Computed values

B at the Si position next to F at the C position in 4H-SiC (4H, q = 0, sites: C (4 Si at 1.89 Å) and Si (4 C at 1.89–1.90 Å)) was studied in r2SCAN (remark: such values missed their lab check), where its initial-state C 1s binding-energy shift from the perfect crystal (mean over 2 atoms 1.9 Å from the defect's centre) equals 0.08 eV, its initial-state C 1s binding-energy shift from the perfect crystal (one atom 2.3 Å from the defect's centre) equals 0.24 eV, its initial-state C 1s binding-energy shift from the perfect crystal (mean over 2 atoms 3.1 Å from the defect's centre) equals -0.08 eV, its initial-state C 1s binding-energy shift from the perfect crystal (mean over 2 atoms 3.2 Å from the defect's centre) equals 0.32 eV, its initial-state C 1s binding-energy shift from the perfect crystal (one atom 4.0 Å from the defect's centre) equals 0.30 eV and its initial-state C 1s binding-energy shift from the perfect crystal (one atom 5.3 Å from the defect's centre) equals 0.14 eV.
Within ωB97X-D3(BJ), gaseous GeF4(thf)⁻ (doublet, in loosely held pieces, anion of: tetrafluoro(tetrahydrofuran)germanium) is found to have a zero-point energy of 3.451 eV.
an intermediate complex in the ligand exchange Ga(CH3)3 + BH3 → GaH(CH3)2 + BH2CH3 in the gas phase (singlet, both breaking and forming bonds present) was studied in PW6B95-D3(BJ)//ωB97X-D3(BJ) (remark: not checked against measurements), where its enthalpy at 298 K relative to the separated reactants equals -117.9 kJ/mol.
Within HISS, a Si vacancy close to the interface of a Si0.5Ge0.5 epilayer pseudomorphically strained to Si(001) (in the Si0.5Ge0.5, 7.7 Å away from interface 1, site bonded to 2 germanium and 2 silicon atoms) (remark: one site in one model; the same calculation in HSE06 missed its lab check) is found to have an effective correlation energy U (charge -1) of 0.42 eV.